Simulation summary

Q: What does PET-OMAD-S (machine-learned potential) give for Ca₄SbS₂Cl (I4/mmm, No. 139)?
A: The volume is 25.1 Å3/atom.

Task: estimate the MACE-MPA-0 (machine-learned potential) result for Sr2ZrTiO6 (P4mm).
Answer: volume 13.7 Å3/atom